Compound  Case  Theory  Remark  Result
conversion of the ring species cyclo[CH₂CH₂CH₂CHCH]* to cyclo[CH₂CH₂CHCHCH]* with release of H* onto Ru(101̄1)  -  RPBE//rev-vdW-DF2  not checked against measurements  ΔrE for separately adsorbed species -0.15 eV
amorphous WO₃ with 4.1 OH/nm² (model of the native oxide on W)  reaction O-H* + HfCp2Me2 → O-Hf(C5H5)Me2* + CpH (HfCp2Me2 = bis(cyclopentadienyl)dimethylhafnium), supercell area of 1.46 nm²  HSE06-D3(BJ)//r²SCAN+rVV10  not checked against measurements; one patch of a glass that a learned potential made  ΔE, separated reactants → separated products -0.84 eV
bare Mo(110)  reaction SiMe2(nOct)(NMe2) → C12H28NSi* + H* (by C-H scission; SiMe2(nOct)(NMe2) = (dimethylamino)dimethyl(octyl)silane), 1.54 nm² cell  optB88-vdW//r²SCAN+rVV10  not checked against measurements  energy of the adsorbed products relative to the separated reactants, with surface annealing -2.58 eV
surface reaction CH₃O_ads → HCHO_ads + H_ads on single-crystal W(110)  -  optB88-vdW//rev-vdW-DF2  not checked against measurements  ΔrE for separately adsorbed species -0.25 eV